Simulation summary

Formula	Space group	Method	Wavelength (dip in reflectance) [nm]	Reflectance (dip in reflectance) [%]
cubic GaZnCuNi	F-43m, cubic	r²SCAN	560	28
tetragonal Ga₄In₃AgSr₂	P-4m2, tetragonal	r²SCAN	650	54